Simulation summary

Formula & Space group & Functional & Theoretical band gap [eV] \\
\hline
SnGe$_{2}$O$_{6}$ & C2/m & DFT-HSE06 & 3.7 \\